Relaxed structures from a DFT study of an adlayer of CH on Al-terminated Ni2Al3(10-11)

They can include metastable forms and reference structures, such as a clean host or a free molecule. Learned potentials proposed many of the starting structures, and made any amorphous part.

A slab (Al60C7H7Ni30), relaxed in rev-vdW-DF2 with the first 50 atoms held:
104
Lattice="11.7163 0 0 -5.5533 10.3166 0 0 0 25" pbc="T T F"
Al 5.361 1.13 6
Al 1.908 3.193 6
Al -1.546 5.256 6
Al 6.716 7.32 6
Al 3.262 9.383 6
Al 2.685 0.572 6.107
Al 8.154 1.882 6.054
Al -0.769 2.635 6.107
Al 4.7 3.946 6.054
Al 7.493 4.698 6.107
Al 1.246 6.009 6.054
Al 4.039 6.762 6.107
Al -2.208 8.072 6.054
Al 0.585 8.825 6.107
Al 6.055 10.136 6.054
Ni 9.837 0.777 7.418
Ni 6.383 2.841 7.418
Ni 2.929 4.904 7.418
Ni -0.524 6.967 7.418
Ni -3.978 9.031 7.418
Ni 7.162 0.221 7.528
Ni 3.708 2.284 7.528
Ni 0.254 4.348 7.528
Ni -3.2 6.411 7.528
Ni 5.063 8.474 7.528
Al 2.598 0.427 8.839
Al -0.856 2.49 8.839
Al 7.407 4.553 8.839
Al 3.953 6.617 8.839
Al 0.499 8.68 8.839
Al 5.391 1.179 8.892
Al 8.184 1.932 8.946
Al 1.937 3.243 8.892
Al 4.73 3.995 8.946
Al -1.517 5.306 8.892
Al 1.276 6.059 8.946
Al 6.746 7.369 8.892
Al -2.178 8.122 8.946
Al 3.292 9.433 8.892
Al 6.085 10.185 8.946
Ni 7.074 0.074 10.257
Ni 3.62 2.138 10.257
Ni 0.166 4.201 10.257
Ni -3.287 6.264 10.257
Ni 4.975 8.328 10.257
Ni 0.945 1.582 10.366
Ni 9.207 3.645 10.366
Ni 5.753 5.708 10.366
Ni 2.299 7.771 10.366
Ni -1.155 9.835 10.366
Al 1.19 5.914 11.63
Al -2.271 7.991 11.634
Al 2.617 0.46 11.695
Al 8.117 1.772 11.652
Al -0.839 2.55 11.749
Al 4.663 3.821 11.691
Al 7.432 4.589 11.708
Al 3.978 6.656 11.711
Al 0.526 8.703 11.691
Al 5.968 10.052 11.666
Al 5.418 1.196 11.802
Al 1.958 3.274 11.784
Al -1.499 5.346 11.802
Al 6.772 7.422 11.803
Al 3.297 9.452 11.814
Ni 0.847 1.431 13.097
Ni 9.083 3.505 13.131
Ni 2.98 4.979 13.15
Ni 5.672 5.55 13.112
Ni -1.261 9.657 13.126
Ni 9.86 0.86 13.174
Ni 6.492 2.888 13.195
Ni -0.459 7.072 13.194
Ni 2.213 7.566 13.165
Ni -3.957 9.168 13.249
Al 1.145 5.801 14.433
Al -2.328 7.881 14.425
Al 0.587 8.82 14.445
Al 2.679 0.586 14.456
Al 5.381 1.113 14.512
Al 1.907 3.193 14.5
Al -1.549 5.265 14.514
Al 6.707 7.34 14.526
Al 3.26 9.364 14.533
Al 8.1 1.702 14.611
Al -0.76 2.683 14.579
Al 4.578 3.702 14.565
Al 7.454 4.678 14.587
Al 4.063 6.66 14.569
Al 5.894 10.056 14.586
C 5.54 5.262 15.213
C 10.008 1.141 15.292
C -3.235 6.308 15.34
C 4.976 8.345 15.307
C 7.053 0.05 15.362
C 3.604 2.108 15.396
C 0.212 4.275 15.382
H 5.779 5.779 16.16
H 9.78 0.665 16.261
H -3.263 6.343 16.447
H 4.995 8.351 16.417
H 7.085 0.072 16.468
H 3.62 2.135 16.502
H 0.236 4.295 16.488

A slab (Al60C10H10Ni30), relaxed in rev-vdW-DF2 with the first 50 atoms held:
110
Lattice="11.7163 0 0 -5.5533 10.3166 0 0 0 25" pbc="T T F"
Al 5.361 1.13 6
Al 1.908 3.193 6
Al -1.546 5.256 6
Al 6.716 7.32 6
Al 3.262 9.383 6
Al 2.685 0.572 6.107
Al 8.154 1.882 6.054
Al -0.769 2.635 6.107
Al 4.7 3.946 6.054
Al 7.493 4.698 6.107
Al 1.246 6.009 6.054
Al 4.039 6.762 6.107
Al -2.208 8.072 6.054
Al 0.585 8.825 6.107
Al 6.055 10.136 6.054
Ni 9.837 0.777 7.418
Ni 6.383 2.841 7.418
Ni 2.929 4.904 7.418
Ni -0.524 6.967 7.418
Ni -3.978 9.031 7.418
Ni 7.162 0.221 7.528
Ni 3.708 2.284 7.528
Ni 0.254 4.348 7.528
Ni -3.2 6.411 7.528
Ni 5.063 8.474 7.528
Al 2.598 0.427 8.839
Al -0.856 2.49 8.839
Al 7.407 4.553 8.839
Al 3.953 6.617 8.839
Al 0.499 8.68 8.839
Al 5.391 1.179 8.892
Al 8.184 1.932 8.946
Al 1.937 3.243 8.892
Al 4.73 3.995 8.946
Al -1.517 5.306 8.892
Al 1.276 6.059 8.946
Al 6.746 7.369 8.892
Al -2.178 8.122 8.946
Al 3.292 9.433 8.892
Al 6.085 10.185 8.946
Ni 7.074 0.074 10.257
Ni 3.62 2.138 10.257
Ni 0.166 4.201 10.257
Ni -3.287 6.264 10.257
Ni 4.975 8.328 10.257
Ni 0.945 1.582 10.366
Ni 9.207 3.645 10.366
Ni 5.753 5.708 10.366
Ni 2.299 7.771 10.366
Ni -1.155 9.835 10.366
Al 2.611 0.447 11.714
Al 8.093 1.78 11.702
Al -0.843 2.511 11.714
Al 4.639 3.843 11.701
Al 7.419 4.574 11.714
Al 1.186 5.906 11.702
Al 3.965 6.638 11.714
Al -2.268 7.97 11.702
Al 0.511 8.701 11.714
Al 5.994 10.033 11.701
Al 5.42 1.228 11.789
Al 1.966 3.291 11.789
Al -1.488 5.354 11.789
Al 6.774 7.417 11.789
Al 3.321 9.481 11.789
Ni 0.865 1.448 13.053
Ni 9.127 3.511 13.053
Ni 5.674 5.574 13.053
Ni 2.22 7.638 13.053
Ni -1.234 9.701 13.053
Ni 9.887 0.859 13.217
Ni 6.433 2.922 13.217
Ni 2.979 4.986 13.217
Ni -0.475 7.049 13.216
Ni -3.929 9.112 13.217
Al 2.707 0.608 14.561
Al 5.38 1.16 14.551
Al -0.747 2.671 14.562
Al 1.926 3.223 14.552
Al 7.516 4.735 14.561
Al -1.527 5.287 14.552
Al 4.062 6.798 14.562
Al 6.735 7.35 14.552
Al 0.608 8.861 14.561
Al 3.281 9.413 14.552
Al 8.121 1.822 14.749
Al 4.666 3.886 14.749
Al 1.212 5.95 14.75
Al -2.242 8.012 14.749
Al 6.021 10.076 14.75
C 7.098 0.113 15.34
C 10.045 1.123 15.312
C 3.645 2.176 15.34
C 6.592 3.186 15.312
C 0.191 4.24 15.34
C 3.138 5.249 15.312
C -3.263 6.303 15.34
C -0.317 7.313 15.312
C 4.999 8.367 15.341
C -3.77 9.376 15.312
H 9.782 0.685 16.291
H 6.329 2.748 16.291
H 2.876 4.81 16.291
H -0.579 6.875 16.291
H -4.032 8.937 16.291
H 7.098 0.114 16.45
H 3.646 2.177 16.45
H 0.191 4.241 16.45
H -3.263 6.303 16.451
H 5 8.367 16.451

A slab (Al60C10H10Ni30), relaxed in rev-vdW-DF2 with the first 50 atoms held:
110
Lattice="11.7163 0 0 -5.5533 10.3166 0 0 0 25" pbc="T T F"
Al 5.361 1.13 6
Al 1.908 3.193 6
Al -1.546 5.256 6
Al 6.716 7.32 6
Al 3.262 9.383 6
Al 2.685 0.572 6.107
Al 8.154 1.882 6.054
Al -0.769 2.635 6.107
Al 4.7 3.946 6.054
Al 7.493 4.698 6.107
Al 1.246 6.009 6.054
Al 4.039 6.762 6.107
Al -2.208 8.072 6.054
Al 0.585 8.825 6.107
Al 6.055 10.136 6.054
Ni 9.837 0.777 7.418
Ni 6.383 2.841 7.418
Ni 2.929 4.904 7.418
Ni -0.524 6.967 7.418
Ni -3.978 9.031 7.418
Ni 7.162 0.221 7.528
Ni 3.708 2.284 7.528
Ni 0.254 4.348 7.528
Ni -3.2 6.411 7.528
Ni 5.063 8.474 7.528
Al 2.598 0.427 8.839
Al -0.856 2.49 8.839
Al 7.407 4.553 8.839
Al 3.953 6.617 8.839
Al 0.499 8.68 8.839
Al 5.391 1.179 8.892
Al 8.184 1.932 8.946
Al 1.937 3.243 8.892
Al 4.73 3.995 8.946
Al -1.517 5.306 8.892
Al 1.276 6.059 8.946
Al 6.746 7.369 8.892
Al -2.178 8.122 8.946
Al 3.292 9.433 8.892
Al 6.085 10.185 8.946
Ni 7.074 0.074 10.257
Ni 3.62 2.138 10.257
Ni 0.166 4.201 10.257
Ni -3.287 6.264 10.257
Ni 4.975 8.328 10.257
Ni 0.945 1.582 10.366
Ni 9.207 3.645 10.366
Ni 5.753 5.708 10.366
Ni 2.299 7.771 10.366
Ni -1.155 9.835 10.366
Al 8.141 1.746 11.646
Al 2.614 0.456 11.72
Al -0.835 2.537 11.733
Al 4.615 3.848 11.706
Al 7.434 4.6 11.684
Al 1.162 5.921 11.695
Al 3.972 6.648 11.739
Al -2.263 7.969 11.697
Al 0.518 8.711 11.712
Al 6.019 10.025 11.689
Al 5.417 1.225 11.769
Al 1.951 3.29 11.787
Al -1.497 5.348 11.797
Al 6.783 7.413 11.794
Al 3.332 9.459 11.779
Ni -1.232 9.709 13.043
Ni 0.866 1.456 13.07
Ni 6.488 2.908 13.133
Ni 9.064 3.473 13.091
Ni 5.688 5.552 13.094
Ni 2.221 7.652 13.055
Ni 9.932 0.814 13.171
Ni 2.902 4.999 13.189
Ni -0.463 7.071 13.22
Ni -3.923 9.102 13.222
Al 5.351 1.151 14.484
Al 8.158 1.698 14.541
Al -1.544 5.287 14.51
Al 3.356 9.341 14.531
Al 2.692 0.635 14.564
Al -0.794 2.612 14.574
Al 1.816 3.3 14.582
Al 4.484 3.827 14.62
Al 7.594 4.669 14.563
Al 4.083 6.662 14.642
Al 6.788 7.293 14.591
Al 0.655 8.914 14.552
Al -2.201 8.032 14.747
Al 1.038 5.978 14.838
Al 6.043 10.015 14.766
C 5.79 5.148 15.11
C 7.081 0.209 15.342
C 10.082 1.006 15.281
C 2.808 5.299 15.251
C -3.175 6.301 15.276
C -0.299 7.434 15.349
C 5.02 8.285 15.318
C -3.741 9.372 15.318
C 3.657 2.18 15.373
C 0.02 4.218 15.363
H 5.791 5.699 16.072
H 9.661 0.658 16.24
H 2.944 4.782 16.221
H -0.633 7.018 16.317
H -3.971 8.943 16.31
H 7.088 0.214 16.449
H -3.214 6.278 16.388
H 5.032 8.31 16.43
H 3.69 2.177 16.48
H 0.033 4.227 16.472

A slab (Al60C10H10Ni30), relaxed in rev-vdW-DF2 with the first 50 atoms held:
110
Lattice="11.7163 0 0 -5.5533 10.3166 0 0 0 25" pbc="T T F"
Al 5.361 1.13 6
Al 1.908 3.193 6
Al -1.546 5.256 6
Al 6.716 7.32 6
Al 3.262 9.383 6
Al 2.685 0.572 6.107
Al 8.154 1.882 6.054
Al -0.769 2.635 6.107
Al 4.7 3.946 6.054
Al 7.493 4.698 6.107
Al 1.246 6.009 6.054
Al 4.039 6.762 6.107
Al -2.208 8.072 6.054
Al 0.585 8.825 6.107
Al 6.055 10.136 6.054
Ni 9.837 0.777 7.418
Ni 6.383 2.841 7.418
Ni 2.929 4.904 7.418
Ni -0.524 6.967 7.418
Ni -3.978 9.031 7.418
Ni 7.162 0.221 7.528
Ni 3.708 2.284 7.528
Ni 0.254 4.348 7.528
Ni -3.2 6.411 7.528
Ni 5.063 8.474 7.528
Al 2.598 0.427 8.839
Al -0.856 2.49 8.839
Al 7.407 4.553 8.839
Al 3.953 6.617 8.839
Al 0.499 8.68 8.839
Al 5.391 1.179 8.892
Al 8.184 1.932 8.946
Al 1.937 3.243 8.892
Al 4.73 3.995 8.946
Al -1.517 5.306 8.892
Al 1.276 6.059 8.946
Al 6.746 7.369 8.892
Al -2.178 8.122 8.946
Al 3.292 9.433 8.892
Al 6.085 10.185 8.946
Ni 7.074 0.074 10.257
Ni 3.62 2.138 10.257
Ni 0.166 4.201 10.257
Ni -3.287 6.264 10.257
Ni 4.975 8.328 10.257
Ni 0.945 1.582 10.366
Ni 9.207 3.645 10.366
Ni 5.753 5.708 10.366
Ni 2.299 7.771 10.366
Ni -1.155 9.835 10.366
Al 0.475 8.652 11.624
Al 2.6 0.449 11.695
Al 8.093 1.786 11.69
Al -0.835 2.517 11.71
Al 4.67 3.836 11.687
Al 7.439 4.594 11.713
Al 1.226 5.871 11.702
Al -2.271 7.96 11.678
Al 5.953 10.033 11.683
Al 5.424 1.219 11.797
Al 1.976 3.268 11.784
Al -1.458 5.368 11.803
Al 3.962 6.666 11.758
Al 6.768 7.418 11.769
Al 3.281 9.467 11.82
Ni 0.856 1.405 13.048
Ni -1.276 9.694 13.032
Ni 9.139 3.511 13.052
Ni 5.691 5.591 13.052
Ni 9.878 0.866 13.186
Ni 6.443 2.959 13.212
Ni 3.05 4.905 13.22
Ni 2.147 7.634 13.168
Ni -3.982 9.119 13.161
Ni -0.412 7.075 13.304
Al 0.57 9.159 14.297
Al -0.75 2.606 14.549
Al 1.973 3.028 14.506
Al 7.549 4.789 14.549
Al -1.479 5.219 14.527
Al 6.689 7.385 14.525
Al -2.346 7.984 14.521
Al 2.72 0.498 14.573
Al 5.374 1.273 14.555
Al 4.061 6.779 14.582
Al 3.298 9.487 14.585
Al 8.133 1.894 14.735
Al 1.373 5.559 14.73
Al 4.716 3.855 14.818
Al 6.009 10.087 14.76
C 0.926 7.368 14.851
C 7.092 0.219 15.292
C 10.007 1.087 15.314
C 6.615 3.262 15.332
C -3.136 6.314 15.341
C 4.952 8.378 15.335
C -3.855 9.325 15.303
C 3.65 2.084 15.354
C 0.213 4.105 15.389
C 3.324 5.16 15.351
H 0.986 7.669 15.917
H 9.74 0.691 16.311
H 6.462 2.779 16.315
H 2.902 4.807 16.312
H -3.987 8.807 16.268
H 7.048 0.14 16.398
H -3.16 6.351 16.448
H 4.977 8.382 16.445
H 3.633 2.106 16.463
H 0.204 4.088 16.497

A slab (Al60C10H10Ni30), relaxed in rev-vdW-DF2 with the first 50 atoms held:
110
Lattice="11.7163 0 0 -5.5533 10.3166 0 0 0 25" pbc="T T F"
Al 5.361 1.13 6
Al 1.908 3.193 6
Al -1.546 5.256 6
Al 6.716 7.32 6
Al 3.262 9.383 6
Al 2.685 0.572 6.107
Al 8.154 1.882 6.054
Al -0.769 2.635 6.107
Al 4.7 3.946 6.054
Al 7.493 4.698 6.107
Al 1.246 6.009 6.054
Al 4.039 6.762 6.107
Al -2.208 8.072 6.054
Al 0.585 8.825 6.107
Al 6.055 10.136 6.054
Ni 9.837 0.777 7.418
Ni 6.383 2.841 7.418
Ni 2.929 4.904 7.418
Ni -0.524 6.967 7.418
Ni -3.978 9.031 7.418
Ni 7.162 0.221 7.528
Ni 3.708 2.284 7.528
Ni 0.254 4.348 7.528
Ni -3.2 6.411 7.528
Ni 5.063 8.474 7.528
Al 2.598 0.427 8.839
Al -0.856 2.49 8.839
Al 7.407 4.553 8.839
Al 3.953 6.617 8.839
Al 0.499 8.68 8.839
Al 5.391 1.179 8.892
Al 8.184 1.932 8.946
Al 1.937 3.243 8.892
Al 4.73 3.995 8.946
Al -1.517 5.306 8.892
Al 1.276 6.059 8.946
Al 6.746 7.369 8.892
Al -2.178 8.122 8.946
Al 3.292 9.433 8.892
Al 6.085 10.185 8.946
Ni 7.074 0.074 10.257
Ni 3.62 2.138 10.257
Ni 0.166 4.201 10.257
Ni -3.287 6.264 10.257
Ni 4.975 8.328 10.257
Ni 0.945 1.582 10.366
Ni 9.207 3.645 10.366
Ni 5.753 5.708 10.366
Ni 2.299 7.771 10.366
Ni -1.155 9.835 10.366
Al 2.612 0.474 11.738
Al 8.123 1.761 11.675
Al -0.836 2.544 11.709
Al 4.592 3.867 11.689
Al 7.444 4.608 11.721
Al 1.172 5.916 11.684
Al 3.982 6.648 11.735
Al -2.248 7.963 11.683
Al 0.525 8.715 11.717
Al 6.045 10.011 11.656
Al 5.403 1.22 11.754
Al 1.939 3.278 11.807
Al -1.49 5.347 11.799
Al 6.786 7.404 11.795
Al 3.338 9.462 11.775
Ni 2.227 7.644 13.039
Ni 0.815 1.441 13.124
Ni 6.411 2.91 13.079
Ni 9.083 3.486 13.12
Ni 5.696 5.552 13.111
Ni -1.228 9.702 13.052
Ni 9.966 0.821 13.16
Ni 2.905 5.006 13.189
Ni -0.456 7.057 13.207
Ni -3.887 9.079 13.19
Al 5.349 1.153 14.478
Al 8.009 1.642 14.521
Al -1.521 5.298 14.541
Al 3.306 9.348 14.492
Al 2.707 0.628 14.564
Al -0.891 2.586 14.577
Al 1.835 3.286 14.574
Al 4.5 3.839 14.619
Al 4.091 6.731 14.616
Al 6.825 7.249 14.591
Al 0.642 8.867 14.559
Al 6.059 9.932 14.577
Al 7.612 4.615 14.78
Al 1.072 5.946 14.826
Al -2.189 8.04 14.754
C 5.804 5.18 15.125
C 8.92 3.169 15.241
C 2.865 5.355 15.239
C 0.097 4.154 15.313
C -3.148 6.333 15.267
C -0.289 7.36 15.336
C 5.008 8.367 15.337
C -3.725 9.37 15.289
C 7.113 0.099 15.378
C 3.646 2.192 15.374
H 5.671 5.706 16.094
H 9.357 3.542 16.184
H 2.975 4.824 16.205
H -0.638 6.984 16.314
H -4.057 8.975 16.265
H 0.085 4.181 16.424
H -3.164 6.323 16.381
H 5.025 8.38 16.446
H 7.125 0.133 16.483
H 3.671 2.182 16.481

A slab (Al60C11H11Ni30), relaxed in rev-vdW-DF2 with the first 50 atoms held:
112
Lattice="11.7163 0 0 -5.5533 10.3166 0 0 0 25" pbc="T T F"
Al 5.361 1.13 6
Al 1.908 3.193 6
Al -1.546 5.256 6
Al 6.716 7.32 6
Al 3.262 9.383 6
Al 2.685 0.572 6.107
Al 8.154 1.882 6.054
Al -0.769 2.635 6.107
Al 4.7 3.946 6.054
Al 7.493 4.698 6.107
Al 1.246 6.009 6.054
Al 4.039 6.762 6.107
Al -2.208 8.072 6.054
Al 0.585 8.825 6.107
Al 6.055 10.136 6.054
Ni 9.837 0.777 7.418
Ni 6.383 2.841 7.418
Ni 2.929 4.904 7.418
Ni -0.524 6.967 7.418
Ni -3.978 9.031 7.418
Ni 7.162 0.221 7.528
Ni 3.708 2.284 7.528
Ni 0.254 4.348 7.528
Ni -3.2 6.411 7.528
Ni 5.063 8.474 7.528
Al 2.598 0.427 8.839
Al -0.856 2.49 8.839
Al 7.407 4.553 8.839
Al 3.953 6.617 8.839
Al 0.499 8.68 8.839
Al 5.391 1.179 8.892
Al 8.184 1.932 8.946
Al 1.937 3.243 8.892
Al 4.73 3.995 8.946
Al -1.517 5.306 8.892
Al 1.276 6.059 8.946
Al 6.746 7.369 8.892
Al -2.178 8.122 8.946
Al 3.292 9.433 8.892
Al 6.085 10.185 8.946
Ni 7.074 0.074 10.257
Ni 3.62 2.138 10.257
Ni 0.166 4.201 10.257
Ni -3.287 6.264 10.257
Ni 4.975 8.328 10.257
Ni 0.945 1.582 10.366
Ni 9.207 3.645 10.366
Ni 5.753 5.708 10.366
Ni 2.299 7.771 10.366
Ni -1.155 9.835 10.366
Al 2.612 0.461 11.718
Al 8.143 1.742 11.687
Al -0.843 2.532 11.749
Al 4.582 3.869 11.687
Al 7.443 4.615 11.695
Al 1.168 5.927 11.686
Al 3.984 6.648 11.749
Al -2.265 7.975 11.693
Al 0.523 8.709 11.717
Al 6.019 10.028 11.686
Al 5.41 1.211 11.765
Al 1.935 3.289 11.782
Al -1.491 5.365 11.789
Al 6.786 7.42 11.788
Al 3.333 9.452 11.782
Ni -1.231 9.705 13.037
Ni 0.868 1.467 13.062
Ni 6.422 2.905 13.074
Ni 9.073 3.53 13.084
Ni 5.716 5.536 13.083
Ni 2.235 7.649 13.062
Ni 9.941 0.777 13.175
Ni 2.879 4.995 13.175
Ni -0.463 7.064 13.213
Ni -3.923 9.13 13.212
Al 5.353 1.117 14.493
Al 2.685 0.678 14.561
Al 8.127 1.595 14.587
Al 1.741 3.307 14.57
Al 4.461 3.787 14.587
Al -1.593 5.321 14.558
Al 6.795 7.309 14.557
Al 0.678 8.876 14.56
Al 3.44 9.289 14.571
Al -0.972 2.624 14.677
Al 7.532 4.763 14.73
Al 4.124 6.579 14.677
Al -2.197 8.089 14.737
Al 1.012 5.949 14.84
Al 6.112 9.901 14.841
C 8.738 3.339 15.101
C 5.706 5.152 15.1
C 10.233 0.821 15.219
C 2.78 5.272 15.219
C 0.008 4.202 15.343
C -3.196 6.418 15.257
C -0.312 7.404 15.338
C 5.052 8.188 15.343
C -3.694 9.423 15.336
C 7.057 0.149 15.384
C 3.693 2.159 15.383
H 9.214 3.58 16.072
H 5.696 5.685 16.07
H 9.709 0.68 16.185
H 2.903 4.743 16.185
H -0.66 7.027 16.317
H -3.868 8.936 16.312
H -3.211 6.394 16.371
H 7.048 0.182 16.49
H 3.726 2.167 16.489
H 0.024 4.231 16.454
H 5.07 8.214 16.455

A slab (Al60C11H11Ni30), relaxed in rev-vdW-DF2 with the first 50 atoms held:
112
Lattice="11.7163 0 0 -5.5533 10.3166 0 0 0 25" pbc="T T F"
Al 5.361 1.13 6
Al 1.908 3.193 6
Al -1.546 5.256 6
Al 6.716 7.32 6
Al 3.262 9.383 6
Al 2.685 0.572 6.107
Al 8.154 1.882 6.054
Al -0.769 2.635 6.107
Al 4.7 3.946 6.054
Al 7.493 4.698 6.107
Al 1.246 6.009 6.054
Al 4.039 6.762 6.107
Al -2.208 8.072 6.054
Al 0.585 8.825 6.107
Al 6.055 10.136 6.054
Ni 9.837 0.777 7.418
Ni 6.383 2.841 7.418
Ni 2.929 4.904 7.418
Ni -0.524 6.967 7.418
Ni -3.978 9.031 7.418
Ni 7.162 0.221 7.528
Ni 3.708 2.284 7.528
Ni 0.254 4.348 7.528
Ni -3.2 6.411 7.528
Ni 5.063 8.474 7.528
Al 2.598 0.427 8.839
Al -0.856 2.49 8.839
Al 7.407 4.553 8.839
Al 3.953 6.617 8.839
Al 0.499 8.68 8.839
Al 5.391 1.179 8.892
Al 8.184 1.932 8.946
Al 1.937 3.243 8.892
Al 4.73 3.995 8.946
Al -1.517 5.306 8.892
Al 1.276 6.059 8.946
Al 6.746 7.369 8.892
Al -2.178 8.122 8.946
Al 3.292 9.433 8.892
Al 6.085 10.185 8.946
Ni 7.074 0.074 10.257
Ni 3.62 2.138 10.257
Ni 0.166 4.201 10.257
Ni -3.287 6.264 10.257
Ni 4.975 8.328 10.257
Ni 0.945 1.582 10.366
Ni 9.207 3.645 10.366
Ni 5.753 5.708 10.366
Ni 2.299 7.771 10.366
Ni -1.155 9.835 10.366
Al 7.378 4.569 11.638
Al 2.636 0.493 11.744
Al 8.188 1.716 11.668
Al 1.969 3.288 11.731
Al 4.64 3.8 11.738
Al 1.156 5.896 11.685
Al 3.954 6.62 11.729
Al -2.3 8.007 11.686
Al 0.528 8.71 11.701
Al 6.027 10.042 11.677
Al 5.467 1.219 11.808
Al -0.826 2.562 11.792
Al -1.506 5.391 11.763
Al 6.774 7.422 11.793
Al 3.337 9.426 11.8
Ni 9.061 3.604 13.017
Ni -1.22 9.702 13.033
Ni 0.892 1.492 13.076
Ni 5.651 5.547 13.066
Ni -0.497 7.102 13.144
Ni 2.196 7.561 13.059
Ni 9.988 0.739 13.211
Ni 6.629 2.837 13.243
Ni 2.913 4.938 13.156
Ni -3.945 9.188 13.237
Al 1.417 3.442 14.411
Al 7.453 4.914 14.467
Al -1.623 5.52 14.532
Al 6.684 7.39 14.533
Al 0.617 8.762 14.54
Al 3.345 9.132 14.537
Al 2.7 0.825 14.646
Al 5.487 0.986 14.55
Al 8.203 1.337 14.609
Al 4.41 3.749 14.738
Al -2.257 8.159 14.734
Al -1.24 2.763 14.762
C 8.286 3.208 14.819
Al 1.014 6.02 14.789
Al 4.026 6.48 14.759
Al 6.053 9.968 14.857
C 5.623 5.207 15.092
C 2.666 5.051 15.237
C -3.303 6.466 15.221
C 10.219 0.935 15.29
C -0.202 4.318 15.315
C -0.435 7.352 15.349
C -3.739 9.526 15.334
C 4.956 8.196 15.361
C 1.608 10.21 15.394
C 4.065 1.98 15.503
H 8.249 3.594 15.864
H 5.908 5.684 16.048
H 9.708 0.579 16.206
H 2.771 4.542 16.218
H -3.328 6.395 16.331
H -0.721 6.955 16.34
H -3.864 9.024 16.313
H -0.039 4.369 16.411
H 4.997 8.229 16.471
H 1.585 10.246 16.499
H 4.052 1.994 16.608

A slab (Al60C11H11Ni30), relaxed in rev-vdW-DF2 with the first 50 atoms held:
112
Lattice="11.7163 0 0 -5.5533 10.3166 0 0 0 25" pbc="T T F"
Al 5.361 1.13 6
Al 1.908 3.193 6
Al -1.546 5.256 6
Al 6.716 7.32 6
Al 3.262 9.383 6
Al 2.685 0.572 6.107
Al 8.154 1.882 6.054
Al -0.769 2.635 6.107
Al 4.7 3.946 6.054
Al 7.493 4.698 6.107
Al 1.246 6.009 6.054
Al 4.039 6.762 6.107
Al -2.208 8.072 6.054
Al 0.585 8.825 6.107
Al 6.055 10.136 6.054
Ni 9.837 0.777 7.418
Ni 6.383 2.841 7.418
Ni 2.929 4.904 7.418
Ni -0.524 6.967 7.418
Ni -3.978 9.031 7.418
Ni 7.162 0.221 7.528
Ni 3.708 2.284 7.528
Ni 0.254 4.348 7.528
Ni -3.2 6.411 7.528
Ni 5.063 8.474 7.528
Al 2.598 0.427 8.839
Al -0.856 2.49 8.839
Al 7.407 4.553 8.839
Al 3.953 6.617 8.839
Al 0.499 8.68 8.839
Al 5.391 1.179 8.892
Al 8.184 1.932 8.946
Al 1.937 3.243 8.892
Al 4.73 3.995 8.946
Al -1.517 5.306 8.892
Al 1.276 6.059 8.946
Al 6.746 7.369 8.892
Al -2.178 8.122 8.946
Al 3.292 9.433 8.892
Al 6.085 10.185 8.946
Ni 7.074 0.074 10.257
Ni 3.62 2.138 10.257
Ni 0.166 4.201 10.257
Ni -3.287 6.264 10.257
Ni 4.975 8.328 10.257
Ni 0.945 1.582 10.366
Ni 9.207 3.645 10.366
Ni 5.753 5.708 10.366
Ni 2.299 7.771 10.366
Ni -1.155 9.835 10.366
Al 2.607 0.463 11.739
Al 8.096 1.785 11.659
Al -0.83 2.566 11.733
Al 4.591 3.87 11.69
Al 7.462 4.612 11.732
Al 1.164 5.925 11.676
Al 3.981 6.642 11.739
Al -2.243 7.96 11.676
Al 0.525 8.724 11.711
Al 6.039 10.004 11.69
Al 5.388 1.223 11.763
Al 1.942 3.292 11.789
Al -1.491 5.349 11.795
Al 6.787 7.397 11.789
Al 3.331 9.451 11.763
Ni 2.229 7.646 13.036
Ni -1.232 9.713 13.036
Ni 9.896 0.832 13.081
Ni 0.829 1.462 13.107
Ni 6.404 2.918 13.081
Ni 9.096 3.458 13.148
Ni 5.704 5.55 13.107
Ni 2.876 4.999 13.188
Ni -0.452 7.089 13.188
Ni -3.869 9.029 13.187
Al 5.303 1.162 14.484
Al 7.993 1.612 14.515
Al -1.501 5.333 14.505
Al 0.635 8.907 14.542
Al 3.318 9.346 14.484
Al 2.62 0.618 14.61
Al 1.724 3.291 14.611
Al 4.112 6.727 14.611
Al 6.889 7.207 14.611
Al 4.416 3.862 14.654
Al 6.115 9.848 14.653
Al -0.954 2.698 14.786
Al 7.637 4.565 14.784
Al 1.096 6.016 14.814
Al -2.131 7.943 14.815
C 0.402 1.366 15.094
C 5.821 5.125 15.093
C 2.882 5.36 15.236
C -3.555 9.205 15.236
C 8.88 3.096 15.313
C 0.072 4.333 15.291
C -3.127 6.244 15.291
C -0.256 7.418 15.344
C 7.092 0.105 15.382
C 3.613 2.178 15.362
C 5.016 8.341 15.362
H 0.914 1.51 16.07
H 5.71 5.644 16.069
H 2.907 4.848 16.219
H -4.02 8.985 16.218
H 9.17 3.593 16.258
H -0.526 6.958 16.31
H 0.073 4.334 16.405
H -3.127 6.246 16.405
H 7.109 0.133 16.487
H 3.623 2.171 16.471
H 5.004 8.346 16.471
